Cs$_{2}$BrClF$_{2}$ in #107, neutral Cs vacancy ($\mathrm{V_{Cs}}$) (site 2 of 2), 30-atom supercell, elemental reference states by BLYP (remark: doubtful: it includes the strain energy of another functional's geometry) -> formation enthalpy 5.1 eV
Nb2GaC in R3m, neutral C vacancy, 28-atom cell, from the pure elements by GGA-PBEsol -> formation enthalpy 2.7 eV
Nb4InGaC2 in P-6m2, neutral Nb interstitial, 32-atom cell, from the pure elements by r²SCAN -> formation enthalpy 1.7 eV
ScTiCu$_{4}$In$_{2}$ in #123, neutral In vacancy ($\mathrm{V_{In}}$) (site 1 of 2), 32-atom supercell, elemental reference states by r²SCAN -> formation enthalpy 2.3 eV
Hf$_{3}$Au$_{2}$Al in #227, neutral Al vacancy ($\mathrm{V_{Al}}$), 24-atom supercell, elemental reference states by GGA-PBEsol -> formation enthalpy 2.4 eV
W2RuB2 in P4/mbm, neutral Ru-on-W antisite, 30-atom cell, from the pure elements by OFR2 (remark: doubtful: it includes the strain energy of another functional's geometry) -> formation enthalpy 0.1 eV
B$_{2}$PSb in #160, neutral Sb vacancy ($\mathrm{V_{Sb}}$) (site 1 of 2), 32-atom supercell, elemental reference states by SevenNet-l3i5 (machine-learned potential) -> formation enthalpy 3.1 eV
Cu$_{2}$ZnO$_{4}$ in #160, neutral O vacancy ($\mathrm{V_{O}}$) (site 1 of 4), 28-atom supercell, elemental reference states by MACE-MPA-0 (machine-learned potential) -> formation enthalpy 0.6 eV
ordered ZnS$_{0.5}$Te$_{0.5}$ in #160, neutral Zn vacancy ($\mathrm{V_{Zn}}$) (next to 3 S and 1 Te), 32-atom supercell, elemental reference states by PET-OMat-S (machine-learned potential) -> formation enthalpy 2.1 eV
La3P2S in P-3m1, neutral La vacancy (next to 3 P and 3 S), 54-atom cell, from the pure elements by PET-OMAD-S (machine-learned potential) -> formation enthalpy 3.2 eV
SnSi$_{2}$ in #10, neutral native Sn interstitial ($\mathrm{Sn_{i}}$), 24-atom supercell, Si-rich conditions by GGA-PBEsol (remark: doubtful) -> formation enthalpy 1.4 eV
Rh$_{14}$CuAl in #123, neutral Rh vacancy ($\mathrm{V_{Rh}}$) (site 1 of 5), 32-atom supercell, elemental reference states by HSE06 (remark: doubtful: it includes the strain energy of another functional's geometry) -> formation enthalpy 2.1 eV
CdPo in F-43m, neutral Po-on-Cd antisite, 32-atom cell, Cd-rich by r2SCAN+rVV10 -> formation enthalpy 3.4 eV
K4Ag2SbBi in Amm2, neutral Ag vacancy, 32-atom cell, from the pure elements by r²SCAN (remark: doubtful) -> formation enthalpy 0.9 eV
Ti$_{4}$N$_{3}$ in #65, neutral native Ti interstitial ($\mathrm{Ti_{i}}$), 28-atom supercell, N-rich conditions by TPSS (remark: doubtful: it includes the strain energy of another functional's geometry) -> formation enthalpy 10.2 eV
Ta$_{2}$RuPt in #139, neutral Pt antisite on the Ta site ($\mathrm{Pt_{Ta}}$), 32-atom supercell, elemental reference states by GGA-PBEsol -> formation enthalpy -0.4 eV
ScCu$_{2}$Al$_{3}$ in #191, neutral Sc antisite on the Cu site ($\mathrm{Sc_{Cu}}$), 36-atom supercell, elemental reference states by HSE06 (remark: doubtful: it includes the strain energy of another functional's geometry) -> formation enthalpy 2.2 eV
ZrMoZn$_{4}$ in #216, neutral Zn antisite on the Zr site ($\mathrm{Zn_{Zr}}$), 24-atom supercell, elemental reference states by r²SCAN -> formation enthalpy 2.9 eV
HfZrCS in P-3m1, neutral S vacancy, 32-atom cell, from the pure elements by r²SCAN -> formation enthalpy 4.5 eV
ordered YSc$_{1.5}$In$_{0.5}$N$_{3}$ in #25, neutral Sc antisite on the Y site ($\mathrm{Sc_{Y}}$) (site 2 of 2), 24-atom supercell, elemental reference states by r²SCAN -> formation enthalpy -0.4 eV
Fe$_{7}$Ga in #139, neutral Fe vacancy ($\mathrm{V_{Fe}}$) (site 3 of 3), 32-atom supercell, Ga-rich conditions by r2SCAN+rVV10 (remark: doubtful: it includes the strain energy of another functional's geometry) -> formation enthalpy 1.8 eV
TiMo3S4Se4 in P3m1, neutral Se vacancy (site 1 of 4), 36-atom cell, from the pure elements by rVV10 -> formation enthalpy 2.7 eV
La$_{2}$RhAl$_{4}$Ge$_{2}$ in #12, neutral H interstitial ($\mathrm{H_{i}}$), 36-atom supercell, elemental reference states by HSE06 (remark: doubtful: it includes the strain energy of another functional's geometry) -> formation enthalpy -0.6 eV
Hf3Zr4N7 in R3, neutral Zr vacancy (site 1 of 2), 28-atom cell, from the pure elements by mBEEF (remark: doubtful: it includes the strain energy of another functional's geometry) -> formation enthalpy 1.7 eV